First-principles data

Crystal, Symmetry, Case, Functional, Remark, Result
Ga2GeSe, I-42d, "(110) surface, 4.0 Å film", HSE06, -, computed smallest direct gap 2.050 eV
Ti5In2Sb, I4/mmm, "(100) surface, 6.2 Å film", PBEsol, -, work function 4.16 eV
15R-SiC, -, "platinum-for-silicon substitution (Pt_Si) (site 4 of 5), 1 of 35 replaced", r2SCAN, -, substitution energy 5.36 eV
CsVSe2(001), "C2/c, no. 15", 5.3 Å thick film, LDA, doubtful: it includes the strain energy of another functional's geometry, surface energy 0.61 J/m²
KSnF3, "P2_1/m, no. 11", "sodium-for-potassium substitution (Na_K), 1 of 6 replaced", PBEsol, -, substitution energy 0.40 eV
CoAl11, "P-3m1, no. 164", -, PBEsol, -, lattice constant a 2.820 Å; lattice constant c 26.98 Å
Rb2TiBr4I2, "C2/m, no. 12", -, PBEsol, doubtful, static dielectric constant 11.2
In3AlP3As, R3m, -, r2SCAN, -, lattice constant a 4.134 Å; lattice constant c 81.11 Å
RbCaCl3, R3c, "(11-20) surface, 11.3 Å film", r2SCAN, -, ionization potential 7.39 eV
Au2Cu2SnSb, I4mm, "neutral Sn-on-Sb antisite, 30-atom cell", PBEsol, -, density of states within about 0.4 eV of the Fermi level 0.328 states/eV per atom
Sc3ZrPd12, "P4/mmm, no. 123", "neutral antisite zirconium on the palladium sublattice (Zr_Pd) (site 2 of 5), 32-atom simulation cell, with respect to the elemental phases", r2SCAN, -, formation energy 1.87 eV
Ru3OsTe4Se4, C2/m, -, TPSS, doubtful: the gap is so narrow that the bands may be crossed or inverted, computed band gap 0.03 eV
LaCoAl(100), "Pbcm, no. 57", 5.6 Å thick film, PET-OMat-S (machine-learned potential), -, surface energy 0.46 J/m²
BeHg2ZnSeTe3, "Pm, no. 6", -, PET-MAD-S 1.6 (machine-learned potential), -, formation energy -0.39 eV per atom
TlSnCl3, P-1, "Bi substituting for Sn, 1 in 6", DD-PBE0, -, computed gap between filled and empty levels 2.009 eV; net spin moment of the cell 1 μB; largest spin moment on one atom 0.428 μB
SrPtAl2Si, "Fmm2, no. 42", -, SG4, -, volume 19.3 Å³ per atom